Simulation summary

We ran SevenNet-0 (machine-learned potential) on zinc-blende BP (F-43m) (+4.5% shear strain between [110] and [001]) and found that its E_strained − E_unstrained is 6.556 meV atom⁻¹ and its shear stress is 3.972 GPa.

When AuLaS₂ (Pnnm) is calculated with BEEF-vdW (remark: doubtful), the reciprocal of the direction-averaged inverse hole effective mass is 0.847 m0.

When BaFScSe₂ (P4/mmm) is calculated with PET-MAD-S 1.6 (machine-learned potential), the mean atomic volume is 24.1 Å³/atom.

When Al₄CdSSb₄ (R3m) is calculated with DFT (r2SCAN), the mean atomic volume is 28.7 Å³/atom.

We ran DFT (r2SCAN) on BaNb2O6 (C2/m) and found that its formation energy is -3.09 eV atom⁻¹.

When orthorhombic PtSi (+3% biaxial strain in (100), no Poisson relaxation) is calculated with hybrid DFT (HSE06), the near-Fermi-level density of states (DOS, window half-width ≈ 0.2 eV) is 0.186 states/eV per atom, the E_strained − E_unstrained is 34.98 meV atom⁻¹ and the direction-averaged in-plane stress σip (positive for tension) is 11.57 GPa.

We ran DFT-PBEsol on Al₃GaPt₄ (P4/mmm) and found that its lowest optical phonon frequency at Γ (imaginary shown as negative) is 30.11 cm-1.

We ran hybrid DFT (HSE06) on Ta2WSi2 (P4/mbm) and found that its formation energy is -0.49 eV atom⁻¹.

We ran vdW-DF-cx on Rb₄SSe (P4/mmm) (+0.5% biaxial strain parallel to (001)) and found that its mean atomic volume is 40.4 Å³/atom.

When 1T-Se₂V (P3̄m1) (+0.8% biaxial strain parallel to (0001)) is calculated with r2SCAN+D3(BJ) (remark: without LO-TO splitting), the highest Γ-point phonon frequency is 309 cm-1.

We ran vdW-DF3-opt1 on Cd₃HgS₂Se₂ (R3m) and found that its near-Fermi-level density of states (DOS, window half-width ≈ 0.2 eV) is 0.373 states/eV per atom.

We ran DFT (r2SCAN) on Ge₂LaPdSn (I4mm) and found that its mean atomic volume is 22.1 Å³/atom.